gas-phase dissociative electron attachment e⁻ + tBuNH2 → CH3C(CH2)(CH3)NH2 + H⁻, parent molecule: tert-butylamine by ωB97M-V//ωB97X-D3(BJ) (remark: not checked against measurements) => thermochemical threshold E$_{th}$(0 K) 3.55 eV
electron-induced breakup of a free Hf(SiCl$_3$)Cl$_3$ molecule into structurally rearranged Hf(SiCl$_3$)Cl$_2$⁺, a neutral chlorine atom and 2 outgoing electrons by B2GP-PLYP-D3(BJ)//ωB97X-D3(BJ) (remark: not checked against measurements) => thermochemical threshold E$_{th}$(0 K) 11.41 eV
the gas-phase dissociative ionization e⁻ + CH2FCF3 → CF3CH2⁺ (rearranged) + F + 2 e⁻, parent molecule: 1,1,1,2-tetrafluoroethane by ωB97M-V//ωB97X-D3(BJ) => thermochemical threshold E$_{th}$(0 K) 13.59 eV
the gas-phase dissociative electron attachment e⁻ + GeH3Et → GeH3⁻ + C2H5 by r2SCAN-D4//ωB97X-D3(BJ) (remark: not checked against measurements) => thermochemical threshold E$_{th}$(0 K) 1.30 eV
gas-phase dissociative electron attachment e⁻ + Hf(NMe2)3(OMe) → Hf(NMe2)3 + OCH3⁻ by B2GP-PLYP-D3(BJ)//ωB97X-D3(BJ) (remark: not checked against measurements) => thermochemical threshold E$_{th}$(0 K) 3.86 eV
electron-impact ion-pair formation from gas-phase InF$_2$ giving InF⁺ and F⁻ by r2SCAN-D4//ωB97X-D3(BJ) (remark: not checked against measurements) => thermochemical threshold E$_{th}$(0 K) 9.35 eV
gas-phase ion-pair formation e⁻ + HfCpF3 → HfCpF2⁺ + F⁻ + e⁻ by B2GP-PLYP-D3(BJ)//ωB97X-D3(BJ) (remark: not checked against measurements) => thermochemical threshold E$_{th}$(0 K) 10.11 eV
gas-phase ion-pair formation e⁻ + Mg(NH2)(NEt2) → Mg(NH2)⁻ + NEt2⁺ (rearranged) + e⁻ by PBE0-D3(BJ)//ωB97X-D3(BJ) (remark: not checked against measurements) => thermochemical threshold E$_{th}$(0 K) 7.01 eV
W⁻ formation from gaseous W(NH$_2$) by electron attachment with loss of neutral NH$_2$ by r2SCAN-D4//ωB97X-D3(BJ) (remark: not checked against measurements; a ground state's spin is unsure) => thermochemical threshold E$_{th}$(0 K) 2.62 eV
the gas-phase ion-pair formation e⁻ + SiF2(SMe) → SiF(SMe)⁺ + F⁻ + e⁻ by ωB97M-V//ωB97X-D3(BJ) (remark: not checked against measurements) => thermochemical threshold E$_{th}$(0 K) 10.18 eV
gas-phase Pt(CO)(OH$_2$)⁺ production via e⁻ + Pt(CO)$_2$(OH$_2$) → Pt(CO)(OH$_2$)⁺ + CO + 2e⁻ by r2SCAN-D4//ωB97X-D3(BJ) (remark: not checked against measurements) => thermochemical threshold E$_{th}$(0 K) 9.56 eV
gas-phase ion-pair formation e⁻ + EtCpH → C7H9⁺ (SMILES C[CH]C1=CC=CC1) + H⁻ + e⁻, parent molecule: 1-ethylcyclopentadiene by PBE0-D3(BJ)//ωB97X-D3(BJ) (remark: not checked against measurements) => thermochemical threshold E$_{th}$(0 K) 9.13 eV
the gas-phase ion-pair formation e⁻ + GaMe(NHMe) → GaMe⁺ + NHMe⁻ + e⁻ by r2SCAN-D4//ωB97X-D3(BJ) (remark: not checked against measurements) => thermochemical threshold E$_{th}$(0 K) 9.32 eV
electron-induced heterolysis LaCl$_2$(SH) → LaCl$_2$⁺ + SH⁻ in the gas phase by PBE0-D3(BJ)//ωB97X-D3(BJ) (remark: not checked against measurements) => thermochemical threshold E$_{th}$(0 K) 7.67 eV
Cl⁻ formation from gas-phase CdCl by electron attachment with loss of atomic Cd by PBE0-D3(BJ)//ωB97X-D3(BJ) (remark: not checked against measurements) => thermochemical threshold E$_{th}$(0 K) -1.51 eV
gas-phase dissociative ionization e⁻ + ZrCp(NH2)2 → ZrCp(NH2) + NH2⁺ + 2 e⁻ by PBE0-D3(BJ)//ωB97X-D3(BJ) (remark: not checked against measurements) => thermochemical threshold E$_{th}$(0 K) 15.29 eV